{"formula": "rutile SnO2", "sg": "P42/mnm", "case": "As on O's site, charge +3, As relaxed off the site, like an interstitial beside a vacancy, no free-carrier scattering, averaged over directions", "xc": "HSE06 (partly with r2SCAN force constants) + T-matrix and Boltzmann transport", "remark": "the same calculation in r2SCAN missed its lab check on dopants that give free carriers; the defect's scattering is probably a little low", "threshold defect concentration (lowering the lattice thermal conductivity at 300 K by 10%) [cm⁻³]": 5.8e+18, "threshold defect concentration (lowering the lattice thermal conductivity at 300 K by 50%) [cm⁻³]": 8.1e+19}